At the PBEsol level, the (10-10) facet of LuPtSn intermetallic in P-62m (thickness t = 12.8 Å) shows an electron work function of 3.68 eV.

According to r2SCAN, the (11-20) facet of LaYGa2Al2 intermetallic in P-3m1 (thickness t = 4.3 Å) has a γ_surf of 1.25 J/m².

According to r2SCAN, the (11-20) facet of millerite (NiS) (thickness t = 18.8 Å) has a nearest-neighbor distance averaged over all atoms of 2.217 Å, a film thickness t from the outermost nuclear positions of 17.70 Å and a closest atom–atom distance of 2.167 Å.

At the LDA level, Cu2Ni3Ge2 in R-3m shows a density of states within about 0.4 eV of the Fermi energy of 0.468 states/eV per atom.

At the PBEsol level, the (001) facet of scheelite-type BaWO4 (thickness t = 9.4 Å) shows a γ_surf of 0.40 J/m².

According to HSE06, the (11-20) facet of Nb4AlGeC2 in P-6m2 (thickness t = 4.7 Å) (remark: doubtful: it includes the strain energy of another functional's geometry) has a γ_surf of 2.52 J/m².

According to HSEsol, the (11-20) surface of V2AlN in P63/mmc (4.3 Å film) has a theoretical band gap E_g of 0.00 eV.

According to HSE06, a (100) surface slab of CuZn2Al intermetallic (~9 Å thick, indexed on the ordered crystal's axes, outermost Al replaced by Ga) has a theoretical band gap E_g of 0.00 eV.

At the r2SCAN level, Sc2Hf3Co2 intermetallic in P-1 shows a lattice parameter a of 3.283 Å, a b lattice parameter of 5.755 Å, a cell parameter along the c axis of 7.842 Å, a ρ_calc of 9.247 g/cm3, a nearest-neighbor distance averaged over all atoms of 2.576 Å and a mean separation ⟨d⟩ between hafnium and its 3 closest neighbors of 2.597 Å.

At the r2SCAN level, the (100) facet of Ti2MoGa2 intermetallic in P4/mbm (thickness t = 13.5 Å) shows a density of states within about 0.2 eV of the Fermi energy of 0.860 states/eV per atom.

At the Stillinger-Weber (force field) level, Hg2Zn4S2TeSe3 in Cm shows a v_t (polycrystal) of 2.117 km s⁻¹ and a Debye temperature from elastic constants of 243.6 K.

According to HSE06, the (100) facet of calcium palladium gallium germanide (CaPd2GaGe) in P4/nmm (thickness t = 4.2 Å) (remark: doubtful: it includes the strain energy of another functional's geometry) has a γ_surf of 0.96 J/m².

According to WC, chalcopyrite MgSiP2 has a theoretical largest energy gap near the Fermi level of 1.239 eV and a theoretical energy gap between occupied and unoccupied states of 1.239 eV. Measurements on MgSiP2 (I-42d) find a band gap of 2.03 eV (chalcopyrite, 298 K, pseudodirect, E perpendicular to c, photoconductivity).

According to PBEsol, hafnium niobium molybdenum nitride (Hf2Nb3MoN6) in Amm2 has a formation energy per atom of -1.31 eV atom⁻¹.

At the r2SCAN level, Pd_Sb^{0} (site 2 of 2) in palladium indium antimonide (Pd12InSb3) in P4/mmm (supercell of 32 atoms) shows an average outward breathing displacement of the defect's nearest neighbours of -0.015 Å and a maximum atomic displacement in the host lattice of 0.525 Å.

At the PET-OMAD-S (machine-learned potential) level, V_Ir^{0} (next to 9 Ir and 3 Zn) in Ir3Zn intermetallic in P-6m2 (supercell of 36 atoms, under iridium-rich conditions) shows a defect formation energy of 1.46 eV.

At the r2SCAN level, the (010) surface of NbCoAl in Pnma (5.8 Å film) shows an electron work function of 4.62 eV.

At the r2SCAN level, the (111) facet of palladium thallium chloride (PdTl2Cl6) in Fm-3m (thickness t = 11.2 Å) shows a CBM depth below vacuum of 5.93 eV.

At the r²SCAN+D3(BJ) level, Si_Al in rubidium lithium aluminum fluoride (Rb2LiAlF6) in P-3m1 (sublattice concentration 1/6) (remark: doubtful) shows a net spin magnetic moment per cell of 0.155 μ_B and a largest local magnetic moment (spin contribution) of 0.004 μ_B.

At the r2SCAN level, the (11-20) facet of Cd2Zn2Se3Te in R3m (thickness t = 4.2 Å) shows a γ_surf of 0.28 J/m².

According to HSE06, Fe4Co2SiGe in P-4m2 (remark: doubtful: it includes the strain energy of another functional's geometry) has an E_mix (ref. Fe2CoGe and Fe2CoSi, both F-43m) of -17.79 meV atom⁻¹.

At the r2SCAN level, Pb_Al in Cd4Al6O12Te in I-43m (sublattice concentration 1/12) shows a substitution energy E_sub of 7.45 eV.

According to HSE06, Bi_Sb in rosiaite-type MnSb2O6 (dopant: Bi, 8.33%) has a lattice parameter a of 5.225 Å, a cell parameter along the c axis of 4.685 Å, a ⟨d_NN⟩ (dopant site, 6-fold coordination) of 2.080 Å and an atomic volume change ΔΩ/Ω_0 of 0.763 %.

According to PBEsol, the (11-20) surface of Hf2S in P63/mmc (5.0 Å film) has a γ_surf of 2.00 J/m².